Calculated properties

amorphous InGaZnO4 of low density (4.75 g/cm³), O atom (bonded to 1 In and 3 Zn; 2.96 Å from the defect) at interstitial H (charge -1; as H on metal; nearest metals Zn at 1.7 Å, In at 1.8 Å, Zn at 2.9 Å, In at 3.2 Å and Ga at 3.3 Å) by LAK on r2SCAN geometries (remark: such values missed their lab check; a learned potential made the glass; usually not the lowest form at this charge) → C_Q(¹⁷O) -2.43 MHz